Calculated properties

Q: What does r2SCAN give for TaWCo8Cu2 in P-4m2 (2 + 2 superlattice)?
A: The volume is 12 Å³/atom.

Task: estimate the r2SCAN result for CoNi in P4/nmm, no. 129 (superlattice period 4 + 4).
Answer: net magnetic moment 1.3 μB/atom
Measurements on Co0.5Ni0.5 (alloy, Fm-3m) find a saturation moment per atom of 1.14 μB.

Task: estimate the LAK result for ReMoS2SeTe in P3m1, no. 156 (superlattice period 1 + 1) (remark: doubtful: it includes the strain energy of another functional's geometry).
Answer: formation energy -0.4 eV/atom

Q: What does PBEsol+DMFT give for FeCoPd3 in R3m, no. 160?
A: The largest lasting moment of a d shell in the paramagnet is 2.770 μB and the largest instantaneous moment of a d shell is 2.923 μB.